According to r²SCAN, KZr14S12 (Cmmm) has a volume per atom of 20.4 Å³/atom.

According to r²SCAN with independent particles and HSE06's gap, Sr6Ce2O9 (No. 63) (gap: HSE06, wavelength: 589, thickness: 500) has a polarization-dependent absorption edge shift of 0.16 eV, an α(589 nm) of 0.00 per μm, a theoretical maximum solar cell efficiency for a film 500 nm thick of 10.0 % and a high-frequency dielectric constant ε_∞ in the independent-particle approximation of 3.43.

According to r²SCAN, gadolinium zirconate (No. 25) (remark: the magnetic order is undecided) has a maximum local moment m_max of 6.85 Bohr magnetons, a magnetization of 0.00 T and an energy of the lowest non-ferromagnetic order relative to the ferromagnetic state of -2.4 meV per magnetic atom.

According to r²SCAN, MoReIr2 (No. 63) has a net transport spin polarization along the majority-spin direction of 0.00 %, a lowest Drude plasma frequency in any crystal direction of 5.10 eV, a maximum plasma frequency over all directions of 6.69 eV, a ρ_0λ of 10.3 10⁻¹⁶ Ω m², a ρ_0λ along the optimal transport axis of 7.7 10⁻¹⁶ Ω m² and a resistivity times electron mean free path along the axis where the product is largest of 13.4 10⁻¹⁶ Ω m².

At the HSE level, TaSi4N7 (No. 216) shows a ΔE_f of -0.99 eV atom⁻¹.

At the r²SCAN+rVV10 level, Sr2Si5N8 (No. 31) shows a theoretical density of 3.93 g cm⁻³, an energy above the lowest-energy combination of other phases of -52 meV/atom and a cohesive energy (E_coh) of 5.88 eV atom⁻¹.

According to r²SCAN, PrCo2Ge2 (No. 139) (remark: 4f moments left out) has a maximum local moment m_max of 1.12 Bohr magnetons, a magnetization of 0.00 T, an absolute spin polarisation at the Fermi level of 0.00 % and an energy of the lowest non-ferromagnetic order relative to the ferromagnetic state of -30 meV per magnetic atom.

According to r²SCAN+rVV10, the CsZr4N5 (0001) surface (No. 187) has a vacuum work function of 2.33 eV.